[rev-vdW-DF2] H₂O coadsorbed with EtCp on Ru(10-15) (EtCp preadsorbed at 1.8 nm⁻²), 1.69 nm² cell: d(O_ads–Ru_surf), shortest = 2.31 Å, longest intra-adsorbate O-H bond length = 0.99 Å